Simulation summary

Formula, System, Theory, Remark, Result
amorphous SiO2 with a surface OH density of 4.1 nm⁻², "etch step (*O)3SiF + CHF3(g) → (*O)2SiF2 + *OCHF2 (CHF3 breaking the Si-O back bond), Si site, starting coordination 1 F (1.58 Å) + 3 O (1.60, 1.61, 1.63 Å), rupture of the 1.63 Å bond, lateral cell area 1.45 nm²", r2SCAN+rVV10, "one patch of a glass that a learned potential made; one site of one small amorphous model; the reference surface relaxed to a lower form; the surface is metastable, as it has a lower form", computed gap of the thin slab with its surface states (before the step) 6.22 eV; computed gap of the thin slab with its surface states (with the products adsorbed) 6.28 eV
slab of Si(110) whose top-layer atoms are each capped with one H, "etch step (*Si)(*SiH)2SiF + HF(g) + H2O(g) → (*SiH)2SiF2 + *SiH + H2O(g) (HF breaking the Si-Si back bond, with H2O as the proton's relay), 1.25 nm² slab model", r2SCAN+rVV10, "its k-points omit Γ, so the gap may be too wide; the saddle covers only part of the step", computed gap of the thin slab with its surface states (at the transition state) 1.91 eV